Simulation summary

Task: estimate the RPBE at r2SCAN's lattice result for the hydrogen interstitial next to the oxygen interstitial in 4H-silicon carbide (4H host, defect with charge -1 and Cs point-group symmetry) (remark: the structure may be metastable in r2SCAN).
Answer: bond length H-Si (the shortest at the defect) 1.520 Å and bond length O-C (at the defect) 1.416 Å

Q: What does PBEsol at r2SCAN's lattice give for bismuth on a lattice site next to the hydrogen interstitial in silicon (defect charge 0, point group C3v)?
A: The bond length H-Si (at the defect, 64-site cell, one k-point) is 1.573 Å.

Q: What does DFT-r2SCAN give for a nitrogen monovacancy next to the hydrogen interstitial in disilicon dinitride oxide (space group Cmc2_1) (charge state -2, C1 symmetry)?
A: The bond length H-Si (at the defect) is 1.568 Å and the net spin moment is 0 μB.